Calculated properties

Q: What does transition-state theory on ωB97M(2)//PBE0-D3(BJ) give for the gas-phase reaction Si(NEt2)4 + H2S → Si(NEt2)3(SH) + HNEt2 (remark: not checked against measurements; the barrier from the reactants' complex may be much higher)?
A: The log10 of the rate per molecule in s⁻¹ under 100 Pa of the co-reactant (200 °C) is -18.9, the log10 of the rate per molecule in s⁻¹ under 100 Pa of the co-reactant (300 °C) is -15.3 and the log10 of the rate per molecule in s⁻¹ under 100 Pa of the co-reactant (400 °C) is -12.8.